Formula  Symmetry  System  Method  Remark  Result
Sb2Se2Te  R3m  sheet, 3 layers  PBE+D3(BJ)  -  mean NN distance 2.909 Å; thickness d from the bottommost to the topmost atom 26.15 Å; average layer spacing d_avg 9.598 Å
HfSiC₂  P3m1, #156  P(C) (next to 1 Hf and 3 Si), 8.33% P doping  SCAN  doubtful: the moment doesn't fit the electron count, so bands are partly filled on this k-mesh  calculated maximum gap around the Fermi energy 1.305 eV; calculated HOMO-LUMO energy gap ΔEHL 0.000 eV
GaIn₄As₂Sb₃  Cm, #8  -  PBEsol  -  formation energy -0.12 eV atom⁻¹
(110)-oriented OsCaBa₂O₆ surface  Fm3̄m, #225  11.9 Å slab  revPBE  -  average DOS within approximately ±0.2 eV of the Fermi level 0.299 states/eV per atom; spin polarization P close to the Fermi level 88.76 %; largest local magnetic moment (spin contribution) 1.512 μB